Computed values

When the reaction PH2C(CH3)3(g) → PH2* + C(CH3)3* (dissociative adsorption; the two halves go to the two atoms of one dimer) at whichever two nearby dimer atoms give the lowest path (bare Si and bare Si) on clean Si(001)-2×1 (2.36 nm² cell) is calculated with r2SCAN+rVV10 (remark: not checked against measurements), the adsorption energy before reaction (negative if bound) is -1.82 eV and the energy of reaction, from isolated reactants to product is -2.82 eV.
When the etch step (*O)3Si(CH3) + HCl(g) → (*O)3SiCl + CH4(g) (HCl replacing CH3) on amorphous SiO2 with a surface Si-CH3 density of 4.1 nm⁻² (reaction site: Si, initial bonds to O: 1.62, 1.64 and 1.67 Å, to C: 1.85 Å, bond broken: 1.85 Å, cell area: 1.45 nm²) is calculated with RPBE//r2SCAN+rVV10 (remark: not checked against measurements; one patch of a glass that a learned potential made; one site of one small amorphous model), the reactant adsorption energy (negative if bound) is -0.04 eV.
When the reaction N-H* + GaMe3 → N-GaMe2* + CH4 (first ligand exchange) on NH2/NH-terminated β-Si3N4(0001) (6.0 NH2 nm⁻², 6.0 NH nm⁻²) (slab model with a 1.50 nm² lateral cell) is calculated with r2SCAN+rVV10 (remark: not checked against measurements), the adsorption energy before reaction (negative if bound) is -1.08 eV, the energy change on going from the separated reactants to the separated products is -0.95 eV, the product-complex energy relative to the separated reactants (products adsorbed, not yet desorbed) is -1.11 eV and the desorption energy of the volatile product is 0.17 eV.
We ran ωB97M-V//r2SCAN+rVV10 on the reaction BCl3(g) + H* → BCl2* + HCl(g) (exchange with a surface group; the two bonds swap partners) at a surface Ge atom next to Si on H-covered Si(001)-2×1 (2.36 nm² cell) (remark: not checked against measurements) and found that its adsorption energy before reaction (negative if bound) is -0.32 eV, its energy change on going from the separated reactants to the separated products is 0.48 eV, its product-complex energy relative to the separated reactants (products adsorbed, not yet desorbed) is 0.28 eV and its desorption energy of the volatile product is 0.20 eV.
We ran r2SCAN+rVV10 on the ligand transfer F* + GeCl4 → Cl* + GeFCl3, which hands Cl to a top Hf atom (originally bonded to 5 F and 3 O) on fluorinated monoclinic HfO2(-111), with 18.3 F per nm² (1.31 nm² cell) (remark: not checked against measurements; the starting site has a lower form; the surface is metastable, as it has a lower form) and found that its adsorption energy before reaction (negative if bound) is -0.49 eV, its final-state energy before desorption, relative to the separated reactants is 0.18 eV and its net reaction energy including product desorption, relative to the separated reactants, for the lowest-energy surface form found is 0.50 eV.
We ran r2SCAN+rVV10 on the ligand transfer F* + Hacac → acac* + HF, which hands acac to a top Al atom (originally bonded to 2 O and 2 F) on fluorinated α-Al2O3(0001) with 10.2 F/nm² (periodic surface cell, 1.37 nm² in area) (remark: not checked against measurements; the starting site has a lower form) and found that its adsorption energy before reaction (negative if bound) is -1.91 eV, its energy change of reaction, separated reactants to products after desorption is -1.23 eV, its final-state energy before desorption, relative to the separated reactants is -1.74 eV and its energy to desorb the gaseous product is 0.52 eV.
When the reaction O-ZnEt* + OH → O-Zn(OH)* + Et (ligand's substitution by a radical; following O-H* + ZnEt2 → O-ZnEt* + C2H6; the grafted Zn is bonded to one O and one OH of the surface) on hydroxylated wurtzite ZnO(0001), with 5.6 bridging OH per nm² (1.08 nm² cell) is calculated with r2SCAN+rVV10 (remark: not checked against measurements; the polar slab has an unscreened field; the surface has already gained unpaired spins), the adsorption energy before reaction (negative if bound) is -2.44 eV.
When the reaction SiH3Cl(g) → SiH2Cl* + H* (dissociative adsorption) at two bonded surface atoms (bare Ge and bare Ge) on otherwise hydrogen-covered germanium (110) surface (slab model with a 1.36 nm² lateral cell) is calculated with HSE06-D3(BJ)//r2SCAN+rVV10 (remark: not checked against measurements), the adsorption energy before reaction (negative if bound) is -0.50 eV and the energy of reaction, from isolated reactants to product is -1.84 eV.
We ran RPBE//r2SCAN+rVV10 on the reaction C2H2(g) → C2H2* (addition to dangling bonds; one C atom bonds to the bare site) at a bare C atom on otherwise H-passivated 4H-SiC(000-1) (adjacent C-H group, surface supercell of 0.98 nm²) (remark: not checked against measurements) and found that its adsorption energy before reaction (negative if bound) is 0.01 eV and its energy of reaction, from isolated reactants to product is -0.70 eV.
When the reaction HfCl4 → HfCl3* + Cl* (dissociative adsorption) on m-ZrO2(-111) (clean) (slab model with a 1.33 nm² lateral cell) is calculated with ωB97M-V//r2SCAN+rVV10 (remark: not checked against measurements), the adsorption energy before reaction (negative if bound) is -3.70 eV, the energy of reaction, from isolated reactants to product is -3.25 eV and the E_rxn at the most stable site found (product vs. separated reactants) is -3.65 eV.
When the etch step *SnF + HCl(g) → *SnF-Cl + H (on 1 F) (HCl splitting its H-Cl bond) on SnO2(110) (rutile, fluorinated, terminal F: 4.7 nm⁻², bridging F: 4.7 nm⁻²) (periodic surface cell, 1.29 nm² in area) is calculated with HSE06-D3(BJ)//r2SCAN+rVV10 (remark: not checked against measurements; sensitive to the slab's thickness), the adsorption energy before reaction (negative if bound) is -0.33 eV.
When the reaction WCl5 → WCl4* + Cl* (dissociative adsorption) on Cu(111) surface, no adsorbates or surface termination groups (slab model with a 0.88 nm² lateral cell) is calculated with rev-vdW-DF2//r2SCAN+rVV10 (remark: not checked against measurements), the adsorption energy before reaction (negative if bound) is -1.91 eV, the energy of reaction, from isolated reactants to product is -2.02 eV and the E_rxn at the most stable site found (product vs. separated reactants) is -2.21 eV.